Calculated properties

Within ωB97M-V//ωB97X-D3(BJ), Br⁻ formation from gas-phase OBr2⁻ by neutral loss of BrO (remark: not checked against measurements) is found to have a 0 K dissociation energy of 0.46 eV. the gas-phase dissociation SiF2(OMe)⁺ → SiF(OMe)⁺ + F was studied in ωB97M-V//ωB97X-D3(BJ) (remark: not checked against measurements), where its 0 K dissociation energy equals 6.09 eV. Within ωB97M-V//ωB97X-D3(BJ), the gas-phase dissociation Ir(CO)4⁺ → Ir(CO)3 + CO⁺ (remark: not checked against measurements) is found to have a 0 K dissociation energy of 8.85 eV. the gas-phase dissociation BCl2(NEtMe)⁺ → BCl(NEtMe) + Cl⁺ was studied in ωB97M-V//ωB97X-D3(BJ) (remark: not checked against measurements), where its 0 K dissociation energy equals 9.26 eV. the gas-phase dissociation Pt(MeCp)Me2⁺ → PtMe2⁺ + MeCp was studied in ωB97M-V//ωB97X-D3(BJ) (remark: not checked against measurements), where its 0 K dissociation energy equals 3.91 eV. Within ωB97M-V//ωB97X-D3(BJ), the gas-phase dissociation HfF3Cl⁻ → HfF3 + Cl⁻ (remark: not checked against measurements) is found to have a 0 K dissociation energy of 2.36 eV. Within ωB97M-V//ωB97X-D3(BJ), WCl4(OH2)⁺ formation from gaseous WCl5(OH2)⁺ by neutral loss of Cl (remark: not checked against measurements; a structure keeps a stray imaginary mode) is found to have a 0 K dissociation energy of 1.96 eV. Within ωB97M-V//ωB97X-D3(BJ), the gas-phase dissociation Cu(acac)(PF3)⁺ → Cu(PF3)⁺ + acac (acac: acetylacetonato) (remark: not checked against measurements) is found to have a 0 K dissociation energy of 2.95 eV. Within ωB97M-V//ωB97X-D3(BJ), the gas-phase dissociation TeMe(NCO)⁻ → TeMe + NCO⁻ (remark: not checked against measurements) is found to have a 0 K dissociation energy of 0.44 eV. the gas-phase dissociation GeCl3(NEt2)⁻ → GeCl2(NEt2)⁻ + Cl was studied in ωB97M-V//ωB97X-D3(BJ) (remark: not checked against measurements), where its 0 K dissociation energy equals 2.11 eV. the gas-phase dissociation n-Si4H10⁺ → SiH3SiH2SiH2 + SiH3⁺ (parent molecule: tetrasilane) was studied in ωB97M-V//ωB97X-D3(BJ) (remark: not checked against measurements), where its 0 K dissociation energy equals 2.44 eV. F⁻ formation from gas-phase ZrFCl3⁻ by neutral loss of ZrCl3 was studied in ωB97M-V//ωB97X-D3(BJ) (remark: not checked against measurements), where its 0 K dissociation energy equals 4.59 eV. Within ωB97M-V//ωB97X-D3(BJ), formation of the NH2⁻ fragment ion from gas-phase SnH(NH2)2⁻ by neutral loss of SnH(NH2) (remark: not checked against measurements) is found to have a 0 K dissociation energy of 2.76 eV. the gas-phase dissociation ZnH(OMe)⁺ → Zn(OMe) + H⁺ was studied in ωB97M-V//ωB97X-D3(BJ) (remark: not checked against measurements), where its 0 K dissociation energy equals 7.63 eV. Within ωB97M-V//ωB97X-D3(BJ), I⁻ formation from gas-phase LaI2⁻ by neutral loss of LaI (remark: not checked against measurements; a ground state's spin is unsure; spin-contaminated) is found to have a 0 K dissociation energy of 2.35 eV. Within ωB97M-V//ωB97X-D3(BJ), the dissociation of PdH⁻ into Pd⁻ and H in the gas phase (remark: not checked against measurements) is found to have a 0 K dissociation energy of 2.95 eV. the gas-phase dissociation SbH2(SiMe3)⁺ → SbH(SiMe3)⁺ (rearranged) + H was studied in ωB97M-V//ωB97X-D3(BJ) (remark: not checked against measurements), where its 0 K dissociation energy equals 2.48 eV. Within ωB97M-V//ωB97X-D3(BJ), the gas-phase dissociation IrOBr4⁻ → IrBr4⁻ + O (remark: not checked against measurements; unsure, as CCSD(T) disagrees) is found to have a 0 K dissociation energy of 2.92 eV. Within ωB97M-V//ωB97X-D3(BJ), PO2⁺ formation from gaseous PO2Cl⁺ by neutral loss of Cl (remark: not checked against measurements) is found to have a 0 K dissociation energy of 2.25 eV. Within ωB97M-V//ωB97X-D3(BJ), the gas-phase dissociation Mo(EtCp)(CO)⁺ → Mo(EtCp)⁺ (rearranged) + CO (remark: not checked against measurements; far from the other functionals) is found to have a 0 K dissociation energy of 1.48 eV. Within ωB97M-V//ωB97X-D3(BJ), the gas-phase dissociation GaMe2(NH3)⁻ (in loosely held pieces) → GaMe2⁻ + NH3 (remark: not checked against measurements) is found to have a 0 K dissociation energy of 0.22 eV. the gas-phase dissociation MnCpF⁺ → MnCp + F⁺ was studied in ωB97M-V//ωB97X-D3(BJ) (remark: not checked against measurements), where its 0 K dissociation energy equals 14.78 eV. the gas-phase dissociation AlMe(OH)⁺ → AlMe⁺ + OH was studied in ωB97M-V//ωB97X-D3(BJ) (remark: not checked against measurements), where its 0 K dissociation energy equals 5.11 eV. Within ωB97M-V//ωB97X-D3(BJ), the gas-phase dissociation ReO3(OMe)⁺ → ReO3 + OCH3⁺ (rearranged) (remark: not checked against measurements) is found to have a 0 K dissociation energy of 0.05 eV.